DFT results

Mo3Si4 (I4/mmm) / DFT-r2SCAN / plasma frequency anisotropy ω_p,mid/ω_p,max along the principal axes 1 / flat-surface absorptance averaged over the solar spectrum 49 % / light transmittance τ_v of a layer of thickness 200 nm under daylight illumination 0.00 % / LSPR quality factor −ε′/ε″ (λ = 555 nm) 0.00 / power reflection coefficient at 555 nm 47 % / ΔR between polarizations at 555 nm 2 points
TaB2 (R-3m) / anisotropic Eliashberg theory in r2SCAN / anisotropic Migdal–Eliashberg critical temperature T_c calculated with r²SCAN 4.0 K
Nd3Th4N7 (R3), wavelength: 633, thickness: 10 / PBEsol, for the best-conducting or the mean polarisation / energy of the first plasmon for the polarisation of highest conductivity or averaged over polarisations 1.94 eV
Co4Sn6Te3S3 (R-3), (10-11) slab, spin-unpolarized / DFT-r2SCAN / surface energy σ 0.69 J/m^2